| formula | symmetry | functional | result |
|---|---|---|---|
| Ba2LuCrO6 | Fm-3m | r2SCAN+U | n(Ba 5p) per atom summed over filled states 5.9; band center ε_5p − E_VBM of occupied Ba states -10.80 eV; n(Lu 5d) per atom summed over filled states 1.4; band center ε_5d − E_VBM of occupied Lu states -2.97 eV; n(Lu 4f) per atom summed over filled states 14; band center ε_4f − E_VBM of occupied Lu states -2.21 eV |
| HfZr12In3 | P4/mmm | DFT (r2SCAN) | n(In 5p) per atom summed over filled states 2.5; indium 5p band centre (filled states only, Fermi level at zero) -2.33 eV |